Calculated properties

According to LC-ωPBE, LiHF2 (R-3m) has a calculated Eg^dir of 16.32 eV.
According to r²SCAN, Sr2Cu3O5 (Immm) (-2.25% biaxial strain in the (001) plane, other dimensions held) has a mean nearest-neighbor separation of 2.043 angstrom, a smallest first-neighbour distance of oxygen of 1.915 angstrom and a maximum first-shell O–neighbour separation r_max of 2.134 angstrom.
According to PET-OMAD-S (machine-learned potential), AlGeTa4 (No. 97) has a lowest optical phonon frequency at Γ (imaginary shown as negative) of 92.03 1/cm.
At the PET-OMAD-S (machine-learned potential) level, Rh4AuMg3 (I41/amd) (at 10 GPa) shows a volume of 14 A^3/atom.
According to r²SCAN, AgCl6Cu (No. 148) has a ΔHf of -0.3 eV/atom.
According to Stillinger-Weber (force field), Cd5ZnSe5Te (P3) has a lowest optical phonon frequency at Γ (imaginary shown as negative) of 70.64 1/cm.
At the MACE-MPA-0 (machine-learned potential) level, CeCoIrSi2 (No. 119) shows an elastic constant C44 of 85.19 GPa, a νH of 0.275, a polycrystalline longitudinal elastic wave velocity vl of 5.182 km s⁻¹, an aggregate shear-wave velocity VS of 2.889 km s⁻¹ and a θD from the mean sound velocity of 377.9 K.
According to PET-OMat-S (machine-learned potential), CuEuFS (No. 129) ([001] axis strained uniaxially by +1%) has an E(ε) − E(0) of 0.338 meV per atom and a σ_uniaxial (tensile > 0) of 0.683 GPa.